| compound | space group | theory | avg. Bader vol. (Sc) [Å3] | avg. Bader vol. (Zr) [Å3] | avg. Bader vol. (Ta) [Å3] | avg. Bader vol. (C) [Å3] |
|---|---|---|---|---|---|---|
| C4ScTaZr2 | P2/m, monoclinic | DFT-r2SCAN | 8.9 | 11.3 | 11.4 | 14.0 |